Calculated properties

With r2SCAN+D4, we obtain for CClN (space group Imm2, No. 44) a calculated E_gap of 5.82 eV.

Calculations on SnGaSiN3 (space group Cc) with HSE06 hybrid DFT yield a calculated E_gap of 2.63 eV.

With BLYP+U, we obtain for AmBr2 (space group P21/c) a calculated E_gap of 2.26 eV.

With HSE06 hybrid DFT, we obtain for Ni2TaCd (space group P4/mmm, No. 123) a calculated E_gap of 0.00 eV.

Calculations on PtPbO3 (space group Cmcm, No. 63) with r2SCAN0 yield a calculated E_gap of 2.35 eV.

With DFT (PBEsol), we obtain for ordered Ge0.125Si0.875 (space group R-3m, No. 166) (+2.4% biaxial strain in the (0001) plane, other dimensions held) a calculated E_gap of 0.00 eV.

Calculations on sinoite (Si2N2O) (+3.6% shear strain between [100] and [010]) with HSE06 hybrid DFT yield a calculated E_gap of 6.59 eV.

With HSE06+D3, we obtain for ordered Ga0.875Al0.125Se0.625S0.375 (space group P3m1, No. 156) (+2.25% biaxial strain in the (0001) plane, other dimensions held) a calculated E_gap of 1.80 eV.